First-principles data

formula & symmetry & case & functional & remark & result \\
\hline
hexagonal silicon(IV) oxide & P6$_{2}$22 & (10-10) in-plane biaxial strain of -0.75% & non-SCC DFTB (tight binding) & - & energy relative to the unstrained structure 0.992 meV/atom; average in-plane normal stress (+ tensile, − compressive) -1.636 GPa \\
cinnabar-type mercury(II) selenide & P3$_{1}$21 & (10-10) in-plane biaxial strain of +3% & r²SCAN+D3(BJ) & - & energy relative to the unstrained structure 5.493 meV/atom; average in-plane normal stress (+ tensile, − compressive) 1.072 GPa \\
trigonal Si$_{7}$C & P3m1 & uniaxially strained by -0.8% along [11-20] & r²SCAN & doubtful: it includes the strain energy of another functional's geometry & energy relative to the unstrained structure -0.025 meV/atom \\
orthorhombic copper silver sulfide & Cmcm & +2.4% uniaxial deformation along [100], cell otherwise fixed & r²SCAN & - & energy relative to the unstrained structure 3.539 meV/atom; uniaxial stress (tension positive) 2.758 GPa \\
cubic Sc$_{4}$ZnMgO$_{8}$ & F-43m & +2.4% uniaxial deformation along [001], cell otherwise fixed & SevenNet-l3i5 (machine-learned potential) & - & energy relative to the unstrained structure 4.514 meV/atom; uniaxial stress (tension positive) 4.875 GPa \\
monoclinic zinc metasilicate & C2/m & -2.25% uniaxial deformation along [010], cell otherwise fixed & PW91 & - & energy relative to the unstrained structure 5.644 meV/atom; uniaxial stress (tension positive) -8.194 GPa \\
hexagonal molybdenum mononitride & P6$_{3}$/mmc & (0001) in-plane biaxial strain of +0.8% & PET-OMat-S (machine-learned potential) & - & energy relative to the unstrained structure 2.718 meV/atom; average in-plane normal stress (+ tensile, − compressive) 5.342 GPa \\
CdZn5S6 & P3m1 & +1% biaxial strain in the (0001) plane & PET-OMat-S (machine-learned potential) & - & energy relative to the unstrained structure 1.682 meV/atom; average in-plane normal stress (+ tensile, − compressive) 1.260 GPa \\
monoclinic NiFe$_{3}$B$_{4}$ & Pm & under biaxial strain of +2.4% in the (010) plane, other dimensions fixed & PET-OMat-S (machine-learned potential) & - & energy relative to the unstrained structure 15.24 meV/atom; average in-plane normal stress (+ tensile, − compressive) 12.06 GPa \\
monoclinic NiTi$_{7}$Si$_{8}$ & Cm & under biaxial strain of +1.6% in the (100) plane, other dimensions fixed & MACE-MPA-0 (machine-learned potential) & - & energy relative to the unstrained structure 6.985 meV/atom; average in-plane normal stress (+ tensile, − compressive) 4.663 GPa \\
trigonal CrTiN$_{2}$ & P3m1 & uniaxially strained by -1.5% along [0001] & PET-OMat-S (machine-learned potential) & - & energy relative to the unstrained structure 0.010 meV/atom; uniaxial stress (tension positive) 0.115 GPa \\
monoclinic ordered In$_{0.75}$Ga$_{0.25}$Se & Cm & +3.6% uniaxial deformation along [010], cell otherwise fixed & PBE+D3(BJ) & - & energy relative to the unstrained structure 7.333 meV/atom; uniaxial stress (tension positive) 2.235 GPa \\
monoclinic PtHfSe$_{4}$ & P2/m & (100) in-plane biaxial strain of +0.8% & PBE+D3(BJ) & - & energy relative to the unstrained structure 0.926 meV/atom; average in-plane normal stress (+ tensile, − compressive) 0.914 GPa \\
monoclinic Ga$_{3}$As$_{2}$Sb & Cm & uniaxially strained by -1.6% along [001] & PET-OMat-S (machine-learned potential) & - & energy relative to the unstrained structure 1.866 meV/atom; uniaxial stress (tension positive) -1.420 GPa \\
rhombohedral MgCuSe$_{2}$ & R3m & uniaxially strained by +2% along [0001] & PET-OMat-S (machine-learned potential) & - & energy relative to the unstrained structure 1.408 meV/atom; uniaxial stress (tension positive) 0.925 GPa \\
rock-salt GeC & Fm-3m & +1.5% biaxial strain in the (001) plane & PET-OMat-S (machine-learned potential) & - & energy relative to the unstrained structure 4.618 meV/atom; average in-plane normal stress (+ tensile, − compressive) 4.611 GPa \\
tetragonal ZrHfSiGeO$_{8}$ & I-4m2 & under biaxial strain of +3.6% in the (001) plane, other dimensions fixed & PBE & - & energy relative to the unstrained structure 33.65 meV/atom; average in-plane normal stress (+ tensile, − compressive) 11.78 GPa \\
monoclinic Zn$_{4}$CdMgO$_{6}$ & Cm & +5.4% [001]/[010] shear strain & MACE-MPA-0 (machine-learned potential) & - & energy relative to the unstrained structure 3.753 meV/atom; tangential stress 1.721 GPa \\
MnCo4Ni3 & P-4m2 & +1.6% biaxial strain in the (100) plane & MEAM (force field) & - & energy relative to the unstrained structure 4.066 meV/atom; average in-plane normal stress (+ tensile, − compressive) 3.564 GPa \\
orthorhombic Ni$_{3}$Sb & Pmmn & uniaxially strained by -1% along [001] & PET-OMAD-S (machine-learned potential) & - & energy relative to the unstrained structure 0.610 meV/atom; uniaxial stress (tension positive) -1.536 GPa \\
tetragonal LiAsCr$_{4}$O$_{8}$ & I-4m2 & (001) in-plane biaxial strain of -1% & PET-OMat-S (machine-learned potential) & doubtful & energy relative to the unstrained structure 1.457 meV/atom; average in-plane normal stress (+ tensile, − compressive) -1.991 GPa \\
monoclinic Ga$_{3}$ScO$_{6}$ & Cm & under biaxial strain of +2.4% in the (001) plane, other dimensions fixed & GFN1-xTB (tight binding) & - & energy relative to the unstrained structure 10.34 meV/atom; average in-plane normal stress (+ tensile, − compressive) 6.350 GPa \\
trigonal SnCa$_{3}$I$_{8}$ & P3m1 & (0001) in-plane biaxial strain of -1% & LDA & - & energy relative to the unstrained structure 0.919 meV/atom; average in-plane normal stress (+ tensile, − compressive) -0.396 GPa \\
PtSnS$_{4}$ & - & two-dimensional crystal, ε$_{biax}$ = +1% in plane & PET-OMat-S (machine-learned potential) & - & energy relative to the unstrained structure 2.269 meV/atom; average in-plane stress (tensile positive) 0.936 N/m \\
Ge3Si3N8 & C2 & +2.4% biaxial strain in the (010) plane & PET-OMat-S (machine-learned potential) & - & energy relative to the unstrained structure 12.33 meV/atom; average in-plane normal stress (+ tensile, − compressive) 7.605 GPa \\
monoclinic Y$_{2}$GeSnO$_{7}$ & Cm & (010) in-plane biaxial strain of -0.75% & PBE & - & energy relative to the unstrained structure 0.855 meV/atom; average in-plane normal stress (+ tensile, − compressive) -1.182 GPa \\
orthorhombic Al$_{3}$InP$_{2}$As$_{2}$ & Pmm2 & (010) in-plane biaxial strain of -1.5% & MACE-MPA-0 (machine-learned potential) & - & energy relative to the unstrained structure 5.023 meV/atom; average in-plane normal stress (+ tensile, − compressive) -2.314 GPa \\
rhombohedral CuW & R-3m & (0001) in-plane biaxial strain of -0.75% & EAM (force field) & - & energy relative to the unstrained structure 1.738 meV/atom; average in-plane normal stress (+ tensile, − compressive) -2.476 GPa \\
K2Zn6O7 & P42/mnm & +0.75% biaxial strain in the (100) plane & r²SCAN & - & energy relative to the unstrained structure -0.892 meV/atom; average in-plane normal stress (+ tensile, − compressive) 0.822 GPa \\
InS & - & sheet, -0.75% uniaxial strain in its plane, at right angles to a shortest lattice vector & PET-OMAD-S (machine-learned potential) & - & energy relative to the unstrained structure 0.303 meV/atom; σ$_{2D}$ (uniaxial, tensile positive) -0.390 N/m \\
tetragonal In$_{2}$Sc$_{5}$N$_{7}$ & I4/mmm & (110) in-plane biaxial strain of -2% & MACE-MPA-0 (machine-learned potential) & - & energy relative to the unstrained structure 11.97 meV/atom; average in-plane normal stress (+ tensile, − compressive) -8.474 GPa \\
orthorhombic ordered Hf$_{0.5}$Ti$_{0.5}$O$_{2}$ & Pmn2$_{1}$ & +1.12% [001]/[010] shear strain & PBE & - & energy relative to the unstrained structure 0.136 meV/atom; tangential stress 0.193 GPa \\